How well do first-principles methods describe kieserite-type MnSeO4·H2O?

Density
- experiment: 3.48 g/cm³ (kieserite type, X-ray density)
- calculated, r2SCAN+U: 3.45 g/cm³
- calculated, r2SCAN+U+rVV10: 3.55 g/cm³